Compound  Case  Method  Remark  Result
decomposition of surface-bound MoO2Cl2 to surface-bound MoO2Cl and Cl on Mo(110) with 3.6 coadsorbed C2H5 per nm²  A = 1.12 nm²  harmonic transition-state theory on rev-vdW-DF2  this method missed its lab check on clean surfaces' barriers; no saddle, and the path may rise further; may be too fast, as any rise to the separated fragments isn't counted  base-10 logarithm of the reaction probability per incident gas molecule at 300 °C, if not blocked by the layer 0.0
reaction Si3H8* → SiH3SiH2* + SiH3* on Si-terminated C54-TiSi2(111) precovered with 10.3 Cl per nm²  A = 1.36 nm²  harmonic transition-state theory on rev-vdW-DF2  this method missed its lab check on clean surfaces' barriers; the layer has a lower arrangement that the search missed; the saddle has no imaginary mode on a rigid slab; the surface itself rearranges; counts from the reactant's rearranged layer; the top may be too high, as its layer is in a higher form than the reactant's; may include a further rebuilding of the surface  base-10 logarithm of the reaction probability per incident gas molecule at 300 °C, if not blocked by the layer -22.9
dissociation of adsorbed Si2Cl6 into adsorbed SiCl2SiCl3 and Cl on O-covered, Si-terminated tetragonal MoSi2(112) (9.7 O nm⁻²)  A = 1.24 nm²  harmonic transition-state theory on optB88-vdW//rev-vdW-DF2  the same calculation in rev-vdW-DF2 missed its lab check on clean surfaces' barriers; the layer has a lower arrangement that the search missed; the surface itself rearranges; counts from the reactant's rearranged layer; the search may have missed a lower arrangement of the layer; may include a further rebuilding of the surface; the barrier may be too low, as DFT didn't follow the whole path  base-10 logarithm of the reaction probability per incident gas molecule at 300 °C, if not blocked by the layer -5.2
reaction NiCp2* → Ni(Cp)* + (Cp)* on Ni-terminated δ-Ni2Si(100) (axes b < a < c) precovered with 6.4 CH3 per nm²  A = 1.57 nm²  harmonic transition-state theory on RPBE//rev-vdW-DF2  a lower path may have been missed; DFT didn't follow the whole path; may be too fast, as any rise to the separated fragments isn't counted  base-10 logarithm of the reaction probability per incident gas molecule at 300 °C, if not blocked by the layer -27.9
splitting of adsorbed O2 into 2 adsorbed oxygen atoms on the rhodium (111) surface carrying 1.3 cyclopentadienyl groups per square nanometer  A = 1.57 nm²  harmonic transition-state theory on optB88-vdW//rev-vdW-DF2  the same calculation in rev-vdW-DF2 missed its lab check on clean surfaces' barriers; any barrier to entering the layer is left out  base-10 logarithm of the reaction probability per incident gas molecule at 300 °C, if not blocked by the layer 0.0
the reaction Ru(acac)2(CO)2* → Ru(CH3C(O)CHC(CH2)O)(acac)(CO)2* + H* on Ru(0001) precovered with 1.9 acac per nm²  1.59 nm² cell, acac: acetylacetonate  harmonic transition-state theory on rev-vdW-DF2  this method missed its lab check on clean surfaces' barriers; any barrier to entering the layer is left out; may be too fast, as any rise to the separated fragments isn't counted  base-10 logarithm of the reaction probability per incident gas molecule at 300 °C, if not blocked by the layer 0.0
the reaction Mo(CO)6* → Mo(CO)5* + CO* on Si-terminated Mo3Si(110)  -  harmonic transition-state theory on RPBE//rev-vdW-DF2  -  log10 γ at 300 °C, γ = reaction probability per gas-surface collision -22.4
CH3OH* → CH2OH* + H* on Ir(111) precovered with 3.9 F/nm²  A = 1.03 nm²  harmonic transition-state theory on r2SCAN+rVV10//rev-vdW-DF2  the same calculation in rev-vdW-DF2 missed its lab check on clean surfaces' barriers; any barrier to entering the layer is left out  base-10 logarithm of the reaction probability per incident gas molecule at 300 °C, if not blocked by the layer 0.0
dissociation of adsorbed Al(C2H5)3 into adsorbed Al(C2H5)2 and C2H5 on mixed Al/Sc-terminated Al3Sc(111) precovered with 16.4 aluminum atoms per nm²  A = 1.16 nm²  harmonic transition-state theory on RPBE//rev-vdW-DF2  may be too fast, as any rise to the separated fragments isn't counted  log10 γ at 300 °C, γ = reaction probability per gas-surface collision -5.2
the reaction Cu(acac)2* → Cu(acac)* + acac* on Al-terminated θ-CuAl2(001) precovered with 10.9 O per nm²  1.83 nm² cell, acac: acetylacetonate  harmonic transition-state theory on optB88-vdW//rev-vdW-DF2  the same calculation in rev-vdW-DF2 missed its lab check on clean surfaces' barriers; the layer has a lower arrangement that the search missed; the surface itself rearranges; counts from the reactant's rearranged layer; the top may be too high, as its layer is in a higher form than the reactant's; only an estimate, as no saddle converged; further bonds break past the saddle  base-10 logarithm of the reaction probability per incident gas molecule at 300 °C, if not blocked by the layer 0.0
dissociation of adsorbed Al(C2H5)3 into adsorbed Al(C2H5)2 and C2H5 on mixed Al/Ni-terminated NiAl(110) precovered with 12.8 aluminum atoms per nm²  A = 0.94 nm²  harmonic transition-state theory on RPBE//rev-vdW-DF2  no saddle, as the path falls straight to the products; may be too fast, as any rise to the separated fragments isn't counted  log10 γ at 300 °C, γ = reaction probability per gas-surface collision -4.4
reaction Al(C2H5)2(Cp)* → Al(C2H5)2* + (Cp)* on Al-terminated γ-TiAl(110)  -  harmonic transition-state theory on RPBE//rev-vdW-DF2  no saddle was found on the path; a reactant or product has no intact minimum; further bonds break past the saddle  log10 γ at 300 °C, γ = reaction probability per gas-surface collision -10.3
elementary step SiI4* → SiI3* + I* on the Si-terminated (210) surface of TiSi (cell with b < c < a)  -  harmonic transition-state theory on optB88-vdW//rev-vdW-DF2  the same calculation in rev-vdW-DF2 missed its lab check on barriers; it probably has a faster way to split  log10 γ at 300 °C, γ = reaction probability per gas-surface collision 0.0